Simulation summary

At the optB88-vdW//rev-vdW-DF2 level, the elementary step H₂* + I* → HI* + H* on Al₃Ta(110) with Al termination (remark: the same calculation in rev-vdW-DF2 missed its lab check) shows an activation energy relative to the separately adsorbed reactants of 1.62 eV.
According to ωB97X-D3(BJ), the reactant complex of the gas-phase oxidative addition Ru(CH2CHCHCH2)(CO)2 + HCl → RuH(CH2CHCHCH2)Cl(CO)2 (singlet) has a ΔS(298 K, 1 bar) relative to separated reactants of -130.7 J/(mol K) and a net Hirshfeld charge on the first reactant moiety of -0.17 e.